First-principles data

Formula, System, Method, Remark, In 3d binding energy relative to the average for indium in the defect-free film [eV]
amorphous InGaZnO4 of low density (5.53 g/cm³), "In atom (neighbours O at 2.06, 2.07, 2.11 and 2.38 Å; H at 1.99 Å; nearest metal Zn at 3.21 Å; 1.99 Å from the defect) at interstitial H (charge -1; as H on metal; nearest metals In at 2.0 Å, In at 2.0 Å, Zn at 2.4 Å, Zn at 2.9 Å and In at 3.1 Å)", LAK ΔSCF on r2SCAN geometries, "not checked against measurements; a learned potential made the glass; usually not the lowest form at this charge; without the cell's charged background, about 0.2 eV higher per unit of positive charge", 0.00